Computed values

[DFT-HSE06] hexagonal La2O3 in P-3m1, F on O's site, charge 0, spin 1/2, on the O site with 6 La at a mean 2.73 Å, about C3v symmetry, nucleus: La with 7 O at 2.33 to 2.75 Å, 3.86 Å from the atom with the most spin, mean of 3 alike (remark: hardly checked against measurements for such a metal; this charge is never the stable one; the defect's images may have set the spin's place; the orbital term is left out, and may be large; the isotropic part lacks core polarization): principal ¹³⁹La hyperfine coupling of smallest magnitude = 14.8 MHz, principal ¹³⁹La hyperfine coupling of second-largest magnitude = 15.4 MHz, ¹³⁹La A-tensor principal component (largest in magnitude) = 16.1 MHz